{"formula": "rhombohedral Li8Pb3", "sg": "R-3m, no. 166", "case": "r2SCAN structure", "xc": "HSE06 + Boltzmann transport with a constant mean free path", "remark": "not checked against measurements", "transverse orbital magnetoresistance Δρ/ρ (averaged over three axes, with field times mean free path at 100 T nm) [%]": 1.5, "transverse orbital magnetoresistance Δρ/ρ (averaged over three axes, with field times mean free path at 1000 T nm) [%]": 50, "longitudinal orbital magnetoresistance Δρ/ρ (averaged over three axes, with field times mean free path at 100 T nm) [%]": 0.67, "longitudinal orbital magnetoresistance Δρ/ρ (averaged over three axes, with field times mean free path at 1000 T nm) [%]": 25}